Computed values

Calculations on an O atom (neighbours In at 2.03 Å (which has 5 O), In at 2.11 Å (5 O), In at 2.19 Å (4 O); 2.59 Å from the defect) at an O vacancy (charge +2; the missing O was bonded to 3 In; nearest metals In at 2.3 Å, In at 2.5 Å, In at 2.8 Å, In at 3.0 Å and In at 3.1 Å) in amorphous In-Ga-Zn-O (In:Ga:Zn = 4:1:1) (1 eV broadening, energy scale calibrated to ZnO's measured peak) with LAK with a full core hole on r2SCAN geometries (remark: such values missed their lab check; a learned potential made the glass) yield an oxygen K-edge XAS onset (0.25 Mb cross-section threshold) of 530.79 eV, a centroid energy of the O K-edge absorption spectrum between 528 and 548 eV of 538.17 eV, an O K-edge XAS peak position (1st of 3 peaks) of 532.4 eV, an energy of the 2nd of 3 maxima in the oxygen K-edge X-ray absorption spectrum of 536.1 eV and a position of the 3rd of 3 oxygen K-edge X-ray absorption peaks of 544.9 eV.

Calculations on Rh Σ5 (001) twist GB (fcc) with N (one solute atom per 0.72 nm²) with DFT-r2SCAN (remark: only its sign was checked against measurements) yield a Rice-Wang ΔW_sep per solute, no solute migration to a better surface site after cleavage (< 0 embrittling) of -0.71 eV and a change in the Griffith work of interfacial separation due to the solute (solute left at the site where cleavage finds it) of -0.16 J m⁻².